Ag2InAlTe4 in I-4 was studied in r2SCAN+rVV10, where its effective mass of electrons equals 0.12 m_0.

PuS6Sc2Tl3 in C2/m was studied in r2SCAN, where its effective mass of electrons equals 22.00 m_0.

ScSeS in C2/m was studied in r2SCAN, where its effective mass of electrons equals 0.56 m_0.

Within r2SCAN+U, FeVO4·H2O in P-1 is found to have an effective mass of electrons of 17.00 m_0.

FeICl5 in C2/c was studied in r2SCAN+U+rVV10, where its effective mass of electrons equals 1.50 m_0.

barium zirconium borate in R-3c was studied in r2SCAN, where its effective mass of electrons equals 1.60 m_0.

pentabismuth heptaoxide nitrate in P2_1/c was studied in r2SCAN, where its effective mass of electrons equals 4.20 m_0.

GeIrTe in P2_1 was studied in r2SCAN, where its effective mass of electrons equals 1.60 m_0.

NaGaHfBr6 in P-31c was studied in r2SCAN+rVV10, where its effective mass of electrons equals 1.00 m_0.

Cl2F4LiV in I4/mmm was studied in r2SCAN+rVV10, where its effective mass of electrons equals 3.40 m_0.

Within r2SCAN, F8Pb2Ti in C2/m is found to have an effective mass of electrons of 12.00 m_0.

Cl6CsNaRu in C2 was studied in r2SCAN+rVV10, where its effective mass of electrons equals 34.00 m_0.